Simulation summary

Cs2AuH2 (space group Cmce, no. 64), (310) surface / r²SCAN+rVV10 / surface energy: 0.2 J/m2
Hf2N3H2 (space group R-3m, no. 166), (0001) surface / rev-vdW-DF2 / surface energy: 0.2 J/m2
Y2WIr3 (space group R-3m), (01-15) surface / r²SCAN / surface energy: 2.2 J/m2
NaTl3Ag2Mg2Hg2S10 (space group C222, no. 21), (100) surface / r²SCAN / surface energy: 0.4 J/m2
NaHoP4O12 (space group P21/c, no. 14), (11-2) surface / r²SCAN / surface energy: 0.8 J/m2
GdAl (space group Pbcm, no. 57), (011) surface / r²SCAN / surface energy: 1.2 J/m2
LiMg2Ni (space group Fm-3m), (331) surface, no spin / r²SCAN / surface energy: 1.0 J/m2
W2TeSe3 (space group R3m), (0001) surface / r²SCAN / surface energy: 0.0 J/m2
Ba15GdMnSc15O40 (space group P1), (10-1) surface / r²SCAN (remark: may be polar) / surface energy: 1.0 J/m2
Ba4Bi5As2 (space group P2/m, no. 10), (10-1) surface / r²SCAN+rVV10 (remark: perhaps lowered by a distortion) / surface energy: 0.5 J/m2
Li2MgSnSe4 (space group Aem2, no. 39), (100) surface / r²SCAN+rVV10 / surface energy: 0.6 J/m2
HfSnO4 (space group Amm2, no. 38), (011) surface / r²SCAN / surface energy: 1.5 J/m2